First-principles data

With harmonic transition-state theory on rev-vdW-DF2, we obtain for the step BCl* + H* → HCl* + B* on the (321) facet of Mo (remark: this method missed its lab check on barriers; only an estimate, as no saddle converged) a log10 of the forward reaction rate per site in s⁻¹ at unit coverages and 200 °C of -17.1, a log10 of the forward reaction rate per site in s⁻¹ at unit coverages and 300 °C of -11.7, a log10 of the forward reaction rate per site in s⁻¹ at unit coverages and 400 °C of -7.9 and a log10(k$_{rev}$/s⁻¹) at 300 °C, per site at unit coverages of 5.3.